First-principles data

Within DFT (LDA), an Al5In2(100) slab in C2/m, no. 12 (13.4 Å slab) is found to have a mean distance to the nearest neighbour of 2.790 Å, a distance between the film's outermost nuclei of 12.69 Å and a shortest distance between two atoms of 2.671 Å.

The (11-20) surface of Zn2SSe in R3m (3.9 Å film) was studied in DFT-PBEsol, where its mean distance to the nearest neighbour equals 2.277 Å, its distance between the film's outermost nuclei equals 2.495 Å and its shortest distance between two atoms equals 2.240 Å.

an Os2Zr(10-10) slab in P63/mmc, no. 194 (13.4 Å slab) was studied in DFT-r2SCAN, where its mean distance to the nearest neighbour equals 2.651 Å, its distance between the film's outermost nuclei equals 12.03 Å and its shortest distance between two atoms equals 2.393 Å.

The (11-20) surface of LiNbS3 in R3c (12.6 Å film) was studied in DFT-PBE, where its mean distance to the nearest neighbour equals 2.336 Å, its distance between the film's outermost nuclei equals 11.83 Å and its shortest distance between two atoms equals 2.201 Å.

A sheet of ZrNCl in R-3m (2 layers) was studied in r²SCAN+D3(BJ), where its mean distance to the nearest neighbour equals 2.337 Å, its height between the outermost atoms equals 15.45 Å and its mean spacing of the layers equals 9.223 Å.

A (001) film of Pt2GeSi (about 11 Å thick (on the ordered crystal's own axes), with C for the outermost Si) was studied in DFT-PBEsol, where its mean distance to the nearest neighbour equals 2.201 Å, its height between the outermost atoms equals 8.608 Å and its distance from a replaced site to the nearest atom of the rest of the film equals 1.926 Å.

an IrNbTa2(110) slab in Fm-3m, no. 225 (4.5 Å slab) was studied in DFT-r2SCAN, where its mean distance to the nearest neighbour equals 2.645 Å, its distance between the film's outermost nuclei equals 2.376 Å and its shortest distance between two atoms equals 2.621 Å.

Within DFT-PBEsol, a SnGeSSe(11-20) slab in R3m, no. 160 (8.0 Å slab) is found to have a mean distance to the nearest neighbour of 2.527 Å, a distance between the film's outermost nuclei of 6.125 Å and a shortest distance between two atoms of 2.440 Å.

a NbTaSc2O8(001) slab in Immm, no. 71 (10.3 Å slab) was studied in DFT-r2SCAN, where its mean distance to the nearest neighbour equals 1.975 Å, its distance between the film's outermost nuclei equals 9.419 Å and its shortest distance between two atoms equals 1.862 Å.

an ordered Sn0.5Ge0.5O2(010) slab in P21/c, no. 14 (4.7 Å slab) was studied in DFT-PBE, where its mean distance to the nearest neighbour equals 1.888 Å, its distance between the film's outermost nuclei equals 4.377 Å and its shortest distance between two atoms equals 1.828 Å.

Within DFT-PBEsol, a (0001)-oriented slab of SnMo3 (thickness ≈ 9 Å, Ga substituted for the outermost Sn) is found to have a mean distance to the nearest neighbour of 2.646 Å, a height between the outermost atoms of 7.115 Å and a distance from a replaced site to the nearest atom of the rest of the film of 2.863 Å.

Within DFT-PBEsol, an antifluorite Li2Se(111) slab (10.3 Å slab) is found to have a mean distance to the nearest neighbour of 2.545 Å, a distance between the film's outermost nuclei of 8.252 Å and a shortest distance between two atoms of 2.517 Å.

a PdPtSi2(010) slab in Pmc21, no. 26 (6.0 Å slab) was studied in DFT-PBEsol, where its mean distance to the nearest neighbour equals 2.372 Å, its distance between the film's outermost nuclei equals 4.698 Å and its shortest distance between two atoms equals 2.341 Å.

Within DFT-PBEsol, a chalcopyrite InCuSe2(110) slab (4.1 Å slab) is found to have a mean distance to the nearest neighbour of 2.425 Å, a distance between the film's outermost nuclei of 2.712 Å and a shortest distance between two atoms of 2.323 Å.

an Al3Ni(11-20) slab in R-3m, no. 166 (5.7 Å slab) was studied in DFT-PBE, where its mean distance to the nearest neighbour equals 2.479 Å, its distance between the film's outermost nuclei equals 4.354 Å and its shortest distance between two atoms equals 2.339 Å.

a HfCs2S3(010) slab in P21/m, no. 11 (7.7 Å slab) was studied in DFT-PBEsol, where its mean distance to the nearest neighbour equals 2.692 Å, its distance between the film's outermost nuclei equals 7.135 Å and its shortest distance between two atoms equals 2.341 Å.

The (010) surface of ScCu2AlO4 in C2/m (7.6 Å film) was studied in DFT-PBEsol, where its mean distance to the nearest neighbour equals 1.851 Å, its distance between the film's outermost nuclei equals 6.244 Å and its shortest distance between two atoms equals 1.746 Å.

Within DFT-r2SCAN, the (100) surface of LaRhGe3 in I4mm (8.8 Å film) is found to have a mean distance to the nearest neighbour of 2.582 Å, a distance between the film's outermost nuclei of 6.886 Å and a shortest distance between two atoms of 2.362 Å.

an Al3Cu(110) slab in P4/mmm, no. 123 (3.9 Å slab) was studied in DFT-PBEsol, where its mean distance to the nearest neighbour equals 2.608 Å, its distance between the film's outermost nuclei equals 2.111 Å and its shortest distance between two atoms equals 2.535 Å.

Within rev-vdW-DF2, a sheet of CoC2N2S2 in C2/m (2 layers) is found to have a mean distance to the nearest neighbour of 1.406 Å, a height between the outermost atoms of 8.651 Å and a mean spacing of the layers of 5.694 Å.

A (110)-oriented slab of PtNi (thickness ≈ 8 Å, indexed as {100} in the underlying cubic cell, Cu substituted for the outermost Pt) was studied in DFT-PBE, where its mean distance to the nearest neighbour equals 2.508 Å, its height between the outermost atoms equals 5.482 Å and its distance from a replaced site to the nearest atom of the rest of the film equals 2.539 Å.

a Cu3Ni2(001) slab in Immm, no. 71 (12.7 Å slab) was studied in DFT-PBE, where its mean distance to the nearest neighbour equals 2.464 Å, its distance between the film's outermost nuclei equals 11.21 Å and its shortest distance between two atoms equals 2.449 Å.

The (11-20) surface of GaAl2P3 in P3m1 (9.7 Å film) was studied in DFT-PBEsol, where its mean distance to the nearest neighbour equals 2.340 Å, its distance between the film's outermost nuclei equals 8.109 Å and its shortest distance between two atoms equals 2.314 Å.

Within DFT-PBEsol, the (100) surface of Cs2InAlBr4Cl2 in I4/mmm (11.9 Å film) (remark: doubtful: the cell's symmetry or starting geometry may have kept it from a lower structure) is found to have a mean distance to the nearest neighbour of 2.741 Å, a distance between the film's outermost nuclei of 11.13 Å and a shortest distance between two atoms of 2.255 Å.

A sheet of Ge2TeSe in Pmc21 (1 layer) was studied in rev-vdW-DF2, where its mean distance to the nearest neighbour equals 2.622 Å, its height between the outermost atoms equals 2.830 Å, its lattice constant a equals 4.079 Å and its lattice constant b equals 4.343 Å.

a NbYO4(100) slab in P21, no. 4 (5.2 Å slab) was studied in DFT-PBE, where its mean distance to the nearest neighbour equals 1.987 Å, its distance between the film's outermost nuclei equals 4.328 Å and its shortest distance between two atoms equals 1.835 Å.

Within DFT-PBEsol, an AlCo2Ti(110) slab in P4/mmm, no. 123 (8.3 Å slab) is found to have a mean distance to the nearest neighbour of 2.423 Å, a distance between the film's outermost nuclei of 6.408 Å and a shortest distance between two atoms of 2.345 Å.

an ordered TiSi0.5Ge0.5(010) slab in C2/m, no. 12 (3.6 Å slab) was studied in DFT-PBEsol, where its mean distance to the nearest neighbour equals 2.565 Å, its distance between the film's outermost nuclei equals 2.486 Å and its shortest distance between two atoms equals 2.521 Å.

Within PBE+D3(BJ), a 2D sheet of WSTe in P-3m1, no. 164 (2 ML) is found to have a mean distance to the nearest neighbour of 2.524 Å, a height between the outermost atoms of 9.732 Å and a mean spacing of the layers of 6.182 Å.

A sheet of Ga2TeSe in R3m (2 layers) was studied in PBE+D3(BJ), where its mean distance to the nearest neighbour equals 2.513 Å, its height between the outermost atoms equals 12.98 Å and its mean spacing of the layers equals 8.079 Å.

a CrTiO4(100) slab in Cmmm, no. 65 (6.4 Å slab) was studied in DFT-PBEsol, where its mean distance to the nearest neighbour equals 1.811 Å, its distance between the film's outermost nuclei equals 5.938 Å and its shortest distance between two atoms equals 1.718 Å.

Within DFT-PBE, a BiGaNi2(100) slab in Pmn21, no. 31 (6.1 Å slab) is found to have a mean distance to the nearest neighbour of 2.469 Å, a distance between the film's outermost nuclei of 4.616 Å and a shortest distance between two atoms of 2.349 Å.